MgNiSnO4 in P4122, (001) surface / r2SCAN / surface energy: 1.4 J/m2
Co$_{3}$Ti$_{2}$Sc (213) surface in P4/mmm / r2SCAN / surface energy: 2.4 J/m2
spinel V$_{2}$CdO$_{4}$ (100) surface / r2SCAN / surface energy: 1.2 J/m2
γ-Ni$_{2}$SiO$_{4}$ (100) surface / r2SCAN+U / surface energy: 1.6 J/m2
ZnZr$_{2}$As (11$\bar{2}$) surface in P2$_{1}$/m / r2SCAN / surface energy: 1.5 J/m2
Al$_{3}$AuSc$_{4}$ (103) surface in P4/mmm / r2SCAN / surface energy: 1.4 J/m2
Fe$_{6}$GeB$_{2}$ (22$\bar{1}$) surface in C2/m / r2SCAN / surface energy: 2.0 J/m2
Pd$_{2}$Ti (103) surface in I4/mmm / r2SCAN / surface energy: 1.9 J/m2
RhPS in P213, (210) surface / r2SCAN+rVV10 / surface energy: 2.0 J/m2
CoCaSi$_{2}$ (100) surface in Cmcm, ISPIN = 1 / r2SCAN / surface energy: 1.3 J/m2
Co$_{3}$Mn$_{2}$Si (20$\bar{2}$1) surface in P6$_{3}$/mmc / r2SCAN / surface energy: 2.2 J/m2
FeScGe (11$\bar{2}$1) surface in P$\bar{6}$2m / r2SCAN / surface energy: 1.6 J/m2
PdSe (100) surface in P4$_{2}$/mbc / r2SCAN / surface energy: 0.7 J/m2
Ga$_{4}$GeSb$_{2}$Se (110) surface in I$\bar{4}$2m / r2SCAN / surface energy: 0.6 J/m2
Ga$_{2}$Ti$_{5}$C$_{3}$ (0001) surface in R$\bar{3}$m / r2SCAN / surface energy: 2.2 J/m2
Mg2HgZnS4 in I-42m, (110) surface / r2SCAN / surface energy: 0.5 J/m2
SnAg$_{2}$CaS$_{4}$ (001) surface in I$\bar{4}$2m / r2SCAN+rVV10 / surface energy: 0.4 J/m2
Y3IrO6 in R-3, (0001) surface / r2SCAN / surface energy: 1.3 J/m2
Pb$_{3}$SiTe$_{4}$ (310) surface in Pm$\bar{3}$m / r2SCAN+rVV10 (remark: perhaps lowered by a distortion) / surface energy: 0.3 J/m2
Ru$_{2}$WMg (110) surface in Fm$\bar{3}$m / r2SCAN / surface energy: 2.6 J/m2
tetragonal CaTiO3 in I4/mcm, (110) surface / r2SCAN / surface energy: 1.2 J/m2
ZnAg$_{2}$SiTe$_{4}$ (100) surface in I$\bar{4}$ / r2SCAN+rVV10 (remark: perhaps lowered by a distortion) / surface energy: 0.5 J/m2
SrNa$_{2}$SiS$_{4}$ (110) surface in I$\bar{4}$2m / r2SCAN / surface energy: 0.4 J/m2
Mn$_{2}$YGeSi (116) surface in I4mm / r2SCAN / surface energy: 1.3 J/m2